Computed values

1. LaAg8Zn4 (space group I4/mmm, #139): LDA DOS near EF (about ±0.4 eV) 0.421 states/eV per atom
2. TiNbCoSi2 (space group C2/m, #12): PBEsol formation energy per atom -0.8 eV per atom